| crystal | symmetry | system | method | remark | result |
|---|---|---|---|---|---|
| BaRh6Si4 | P-6m2 | Sn substituting for Si (9-fold site), 8.33% Sn | r2SCAN+D3(BJ)-ATM+SOC | - | DOS within ~0.4 eV of EF 0.357 states/eV per atom |
| CuP4 | P21/c | (010) surface, 9.7 Å film | DFT-HSE06 | doubtful | DOS within ~0.2 eV of EF 0.266 states/eV per atom |
| Fe7Ga3 | C2/m | (100) surface, 12.7 Å film | DFT-HSE06 | - | work function φ 4.15 eV |
| tetragonal Ag2BeI4 | I-42m | - | DFT-PBEsol | - | Debye temperature derived from elastic moduli 120.5 K |